* gaseous RhMeF, name: fluoro(methyl)rhodium: ωB97M-V//ωB97X-D3(BJ) electronic energy difference E(quartet) − E(doublet) 0.29 eV
* gaseous TiCl(NMe2)⁻, doublet, anion of: chloro(dimethylamido)titanium: B2GP-PLYP-D3(BJ)//ωB97X-D3(BJ) (remark: a ground state's spin is unsure; spin-contaminated) electronic energy difference E(quartet) − E(doublet) 0.07 eV
* gaseous FeCpEt(CO)⁺, doublet, cation of: carbonyl(cyclopentadienyl)(ethyl)iron: PBE0-D3(BJ)//ωB97X-D3(BJ) electronic energy difference E(quartet) − E(doublet) 0.31 eV
* gaseous MoOCl(NH2)⁻, doublet, anion of: amidochlorooxomolybdenum: B2GP-PLYP-D3(BJ)//ωB97X-D3(BJ) electronic energy difference E(quartet) − E(doublet) 0.37 eV
* gaseous Pt(OH)2⁺, doublet, cation of: dihydroxoplatinum: PBE0-D3(BJ)//ωB97X-D3(BJ) (remark: a ground state's spin is unsure) electronic energy difference E(quartet) − E(doublet) 0.03 eV
* gaseous RuMeCl3⁻, doublet, anion of: trichloro(methyl)ruthenium: B2GP-PLYP-D3(BJ)//ωB97X-D3(BJ) (remark: a ground state's spin is unsure; spin-contaminated) electronic energy difference E(quartet) − E(doublet) 0.01 eV
* gaseous Ta(O)H⁺, doublet, cation of: hydridooxotantalum: r²SCAN-D4//ωB97X-D3(BJ) (remark: a ground state's spin is unsure) electronic energy difference E(quartet) − E(doublet) 0.29 eV
* gaseous NiBr(NH2)⁺, doublet, cation of: amidobromonickel: ωB97M-V//ωB97X-D3(BJ) (remark: a ground state's spin is unsure; spin-contaminated) electronic energy difference E(quartet) − E(doublet) 0.00 eV
* gaseous MoCp(OMe)2, name: (cyclopentadienyl)dimethoxomolybdenum: B2GP-PLYP-D3(BJ)//ωB97X-D3(BJ) electronic energy difference E(quartet) − E(doublet) 0.18 eV
* gaseous Rh(OAc)⁺, doublet, cation of: (acetato)rhodium: B2GP-PLYP-D3(BJ)//ωB97X-D3(BJ) electronic energy difference E(quartet) − E(doublet) 0.40 eV
* gaseous Co(EtCp)2, name: bis(ethylcyclopentadienyl)cobalt: ωB97M-V//ωB97X-D3(BJ) electronic energy difference E(quartet) − E(doublet) 0.19 eV
* gaseous Co(allyl)⁺, doublet, cation of: (allyl)cobalt: ωB97M-V//ωB97X-D3(BJ) (remark: spin-contaminated) electronic energy difference E(quartet) − E(doublet) 0.29 eV
* gaseous Ru(PMe3)⁻, doublet, anion of: (trimethylphosphine)ruthenium: PBE0-D3(BJ)//ωB97X-D3(BJ) electronic energy difference E(quartet) − E(doublet) 0.29 eV
* gaseous WSF2⁻, doublet, anion of: difluorosulfidotungsten: r²SCAN-D4//ωB97X-D3(BJ) electronic energy difference E(quartet) − E(doublet) 0.24 eV
* gaseous RuF2(NH2), name: amidodifluororuthenium: r²SCAN-D4//ωB97X-D3(BJ) (remark: a ground state's spin is unsure) electronic energy difference E(quartet) − E(doublet) -0.06 eV
* gaseous Ti(NEtMe)2⁻, doublet, anion of: bis(ethylmethylamido)titanium: B2GP-PLYP-D3(BJ)//ωB97X-D3(BJ) electronic energy difference E(quartet) − E(doublet) 0.22 eV
* gaseous HfCpH⁻, doublet, anion of: (cyclopentadienyl)hydridohafnium: ωB97M-V//ωB97X-D3(BJ) electronic energy difference E(quartet) − E(doublet) 0.42 eV
* gaseous CoCp(C2H4)2⁺, doublet, cation of: (cyclopentadienyl)bis(ethylene)cobalt: r²SCAN-D4//ωB97X-D3(BJ) electronic energy difference E(quartet) − E(doublet) 0.81 eV
* gaseous Ru(O)H2⁻, doublet, anion of: dihydridooxoruthenium: B2GP-PLYP-D3(BJ)//ωB97X-D3(BJ) electronic energy difference E(quartet) − E(doublet) 0.46 eV
* gaseous Ir(NH2)⁻, doublet, anion of: amidoiridium: ωB97M-V//ωB97X-D3(BJ) electronic energy difference E(quartet) − E(doublet) 0.21 eV
* gaseous CoCp(CO)(NH3)⁺, doublet, cation of: ammine(carbonyl)(cyclopentadienyl)cobalt: r²SCAN-D4//ωB97X-D3(BJ) electronic energy difference E(quartet) − E(doublet) 1.02 eV
* gaseous Mo(CO)(CNMe)⁻, doublet, anion of: carbonyl(methyl isocyanide)molybdenum: ωB97M-V//ωB97X-D3(BJ) electronic energy difference E(quartet) − E(doublet) 0.30 eV